formula & space group & functional & resistivity times mean free path along worst axis [×10⁻¹⁶ Ω m²] \\
\hline
orthorhombic Sc2MgZn8 & Immm, No. 71 & r²SCAN & 24.7 \\